First-principles data

| Compound | Space group | Case | Functional | Remark | Result |
|---|---|---|---|---|---|
| VTiSi | I4/mmm | - | PBEsol | - | B<sub>0</sub> 161 GPa |
| HfVSe<sub>3</sub>Te | P3m1 | - | rVV10 | - | elastic tensor component C<sub>13</sub> 20.96 GPa; elastic tensor component C<sub>33</sub> 46.76 GPa; elastic tensor component C<sub>44</sub> 14.49 GPa; highest spin magnetic moment among all atomic sites 1.383 Bohr magnetons; ν (Hill average) 0.306 |
| Cd2HfO4 | C2/m | +2.25% biaxial strain in the (001) plane, other dimensions held | r2SCAN | without LO-TO splitting | top zone-centre optical mode 662 cm^-1 |
| Ba<sub>2</sub>CdTe<sub>2</sub>F<sub>2</sub> | P-4m2 | - | LAK | doubtful: it includes the strain energy of another functional's geometry | formation energy from the elements -2.58 eV per atom |